With DFT-LDA, we obtain for MnInAl (space group Pmmm, No. 47) a D(E) averaged from about 0.4 eV below to about 0.4 eV above E$_{F}$ of 0.672 states/eV per atom and a maximum local spin moment of 1.595 Bohr magnetons. Calculations on InGaTe (space group P3m1, No. 156) with DFT-LDA yield a softest optical mode frequency at q = 0 (negative if unstable) of 76.00 cm⁻¹. Calculations on ScZr$_{4}$In (space group Cmmm, No. 65) with optPBE-vdW yield an atomic volume of 23.1 Å³ per atom. With DFT (r2SCAN), we obtain for SrMgAl$_{3}$ (space group I$\bar{4}$m2, No. 119) a ρ(300 K) of 14.6 μΩ·cm. Calculations on Sc$_{3}$AlN$_{4}$ (space group Pm$\bar{3}$m, No. 221) (-1.5% strain applied along the [001] axis) with B3LYP yield a calculated lowest direct bandgap of 1.839 eV. With hybrid DFT (HSE06), we obtain for Sc$_{6}$NiPd$_{2}$Zn$_{3}$ (space group Cmmm, No. 65) a D(E) averaged from about 0.4 eV below to about 0.4 eV above E$_{F}$ of 0.509 states/eV per atom, a Voigt–Reuss–Hill shear modulus of 51.31 GPa, an isotropic Young's modulus in the Voigt–Reuss–Hill (VRH) scheme of 130.1 GPa, a Γ-point frequency of the computational cell's topmost phonon branch of 257.9 cm⁻¹, an energy of mixing ΔE$_{mix}$ (reference states: Sc$_{2}$PdZn and Sc$_{2}$NiZn, both in space group P4/mmm) of 7.203 meV atom⁻¹ and a ν$_{VRH}$ of 0.268. With DFT (PBEsol), we obtain for monoclinic Ga$_{2}$O$_{3}$ (pressurized to 15 GPa) a softest optical mode frequency at q = 0 (negative if unstable) of 100.5 cm⁻¹, a κ$_{l}$,avg (300 K) of 20.38 W/(m·K) and an orientation-averaged phonon thermal conductivity at room temperature for isotopically pure material of 20.64 W/(m·K). Experimentally, Ga2O3 (β, C2/m) at ambient pressure has a thermal conductivity of 21 W/(m K). Calculations on BaCuGaGe$_{2}$ (space group I$\bar{4}$m2, No. 119) with hybrid DFT (HSE06) yield a D(E) averaged from about 0.2 eV below to about 0.2 eV above E$_{F}$ of 0.201 states/eV per atom. Calculations on TaPdSi (space group P$\bar{6}$2m, No. 189) (keeping the ZrPdSi lattice) with vdW-DF3-opt2 yield a D(E) averaged from about 0.2 eV below to about 0.2 eV above E$_{F}$ of 0.854 states/eV per atom. Calculations on TiPd5Si4 (space group P4/mmm) with BEEF-vdW yield an atomic volume of 14.8 Å³ per atom. With DFT (PBEsol), we obtain for Au$_{2}$In$_{2}$PdSb (space group R3m, No. 160) an atomic volume of 22.1 Å³ per atom. Calculations on Na$_{2}$RhO$_{2}$F (space group P$\bar{3}$m1, No. 164) with SevenNet-0 (machine-learned potential) yield a Voigt–Reuss–Hill shear modulus of 32.23 GPa, an isotropic Young's modulus in the Voigt–Reuss–Hill (VRH) scheme of 86.52 GPa, a c$_{11}$ of 156.6 GPa, a c$_{12}$ of 87.86 GPa, a c$_{13}$ of 57.83 GPa and a c$_{33}$ of 120.1 GPa. Calculations on CuAg (space group Pmmn) with EAM (force field) yield a Voigt–Reuss–Hill shear modulus of 28.29 GPa, an isotropic Young's modulus in the Voigt–Reuss–Hill (VRH) scheme of 78.21 GPa, a ν$_{VRH}$ of 0.382, a longitudinal wave velocity of the polycrystalline aggregate of 3.946 km/s, a transverse acoustic velocity v$_{T}$ in polycrystalline form of 1.723 km/s and a Debye temperature derived from elastic moduli of 235.2 K. Calculations on Hf$_{2}$Se (space group P6$_{3}$/mmc, No. 194) with hybrid DFT (HSE06) yield a D(E) averaged from about 0.2 eV below to about 0.2 eV above E$_{F}$ of 0.315 states/eV per atom. With DFT-LDA, we obtain for Cd$_{5}$SSe$_{4}$ (space group R3m, No. 160) an atomic volume of 26.8 Å³ per atom. Calculations on VMoP$_{2}$ (space group Pmm2, No. 25) (superlattice, 1/1 stacking) with PET-MAD-S 1.6 (machine-learned potential) yield a formation energy from the elements of -0.82 eV/atom.